Simulation summary

HSE run on N on O's site in amorphous In-Ga-Zn oxide (In:Ga:Zn = 2:3:1), at an O site originally bonded to Ga at 1.98 Å, In at 2.14 Å, In at 2.20 Å, In at 2.28 Å (remark: a learned potential made the glass; not checked against measurements, and a related check on crystals missed; one site in one model) finished: transition level (+/-) above E_v = 1.64 eV
r2SCAN+rVV10+SOC run on an adatom of Se on free-standing monolayer GaSe (remark: such values missed their lab check) finished: double donor level (2+/+) above E_v = -0.75 eV, double donor level (2+/+) below E_c = 3.32 eV, ε(+2/+1) vs. vacuum = -6.80 eV
G0W0 from r2SCAN + r2SCAN relaxation energies run on orthorhombic Si₂ON₂ (Cmc2₁), Sb_Si (remark: a charge may not be stable; an unsure finite-size correction; the carriers may be the host's own; the host's gap may be too narrow; not converged with the cell's size; not checked against measurements) finished: transition level (3-/4-) above E_v = 7.08 eV
r2SCAN+rVV10 run on SH on Se's site in free-standing monolayer InSe (remark: a shallow level, mostly set by the cell's size; depends on the cell's size; one charge is never the lowest in HSE06 (negative U); such values missed their lab check) finished: donor level (+/0) above E_v = 1.62 eV, donor level (+/0) below E_c = 0.45 eV, ε(+1/0) vs. vacuum = -4.65 eV
r²SCAN run on 4H-SiC (P63mc), Rh on Si's site, on the hexagonal site of Si, net spin 1 μB at charge 0 and 2 μB at charge -1 (remark: this method missed its lab check) finished: acceptor level (0/-) above E_v = 1.83 eV, acceptor level (0/-) below E_c = 0.78 eV
dielectric-dependent range-separated hybrid r2SCAN run on substitutional Pd on the S site in freestanding 2H-MoS₂ monolayer (remark: such values missed their lab check) finished: acceptor level (0/-) above E_v = 2.44 eV, acceptor level (0/-) below E_c = 0.31 eV, ε(0/-1) vs. vacuum = -4.22 eV
DD-r2SCAN run on wurtzite GaN (P6₃mc), Li_Ga, net spin 3 μB at charge +1 and 2 μB at charge 0 (remark: the same atoms are lower as another defect; the spin is unsure) finished: donor level (+/0) above E_v = 0.33 eV, donor level (+/0) below E_c = 3.36 eV
DD-r2SCAN run on α-Al2O3 (R-3c), Ca on Al's site, net spin 2 μB at charge +1 and 1 μB at charge 0 finished: donor level (+/0) above E_v = 1.60 eV, donor level (+/0) below E_c = 8.55 eV
HSE run on Ta on W's site in free-standing monolayer WSe2 (2H) under 2% biaxial tension (remark: such values missed their lab check) finished: acceptor level (0/-) above E_v = 0.55 eV, acceptor level (0/-) below E_c = 1.24 eV, ε(0/-1) vs. vacuum = -5.01 eV
rev-vdW-DF2 run on single Ga vacancy in a freestanding GaS monolayer (remark: its spin or shape changed in this method; such values missed their lab check) finished: double acceptor level (-/2-) above E_v = 2.94 eV, double acceptor level (-/2-) below E_c = -0.51 eV, ε(-1/-2) vs. vacuum = -3.50 eV
DD-RSH-CAM run on B-Ta₂O₅, Auᵢ (remark: a lower state may be missing; spin-orbit coupling matters here, and is left out; less sure for a partly filled d or f shell; an unsure finite-size correction; this method missed its lab check) finished: transition level (5+/3+) above E_v = 1.64 eV, transition level (5+/3+) below E_c = 4.02 eV
PBEsol on r2SCAN geometries run on Ru interstitial in a-La₂O₃, mean over cells' lowest sites (remark: not checked against measurements; a learned potential made the glass; charge or spin leaves the guest in some cells; this method may prefer other sites) finished: acceptor level (0/-) above E_v = 2.65 eV
HSE run on ferroelectric orthorhombic HfO₂, N_O–Hᵢ center, in its lowest form at each charge (remark: not checked against measurements) finished: transition level (2+/0) above E_v = 1.54 eV, dε(+2/0)/dP, referenced to the VBM = -14 meV/GPa, pressure derivative of the (+2/0) level depth below the conduction-band minimum = 22 meV/GPa
r2SCAN with HSE06 band edges run on polar orthorhombic ZrO₂, Cuᵢ (remark: a lower state may be missing; less sure for a partly filled d or f shell; the carriers may be the host's own; the host's gap may be too narrow) finished: triple donor level (3+/2+) above E_v = 0.81 eV, triple donor level (3+/2+) below E_c = 4.69 eV, double donor level (2+/+) above E_v = 2.02 eV, double donor level (2+/+) below E_c = 3.48 eV, transition level (+/-) above E_v = 4.40 eV, transition level (+/-) below E_c = 1.10 eV
DD-RSH-CAM run on cubic BN (F4̄3m), Ruᵢ (remark: a lower state may be missing; less sure for a partly filled d or f shell; a charge may not be stable; this method missed its lab check) finished: double donor level (2+/+) above E_v = 4.15 eV, double donor level (2+/+) below E_c = 2.39 eV
r²SCAN run on β-Si₃N₄, Mn_Si, net spin 4 μB at charge -1 and 5 μB at charge -2 (remark: this method missed its lab check) finished: double acceptor level (-/2-) above E_v = 2.60 eV, double acceptor level (-/2-) below E_c = 2.39 eV